Calculated properties

crystal; case; theory; remark; initial-state Se 3d core-level binding energy shift relative to the pristine crystal for an atom 3.8 Å from the defect center [eV]; initial-state W 4f core-level binding energy shift relative to the pristine crystal for an atom 3.8 Å from the defect center [eV]; initial-state contribution to the Se 3d XPS binding-energy shift from the pristine crystal, averaged over 2 atoms 4.2 Å from the defect centre [eV]; initial-state contribution to the Se 3d XPS binding-energy shift from the pristine crystal, averaged over 2 atoms 4.3 Å from the defect centre [eV]; initial-state Se 3d core-level binding energy shift relative to the pristine crystal for an atom 4.8 Å from the defect center [eV]; initial-state Se 3d core-level binding energy shift relative to the pristine crystal for an atom 4.9 Å from the defect center [eV]
2H-WSe2; V_{Se}–P_{Se} center, 2H polytype, experimental lattice constants, charge state -1; r²SCAN; such values missed their lab check, which had only other elements; -0.50; -0.58; -0.29; -0.36; -0.28; -0.36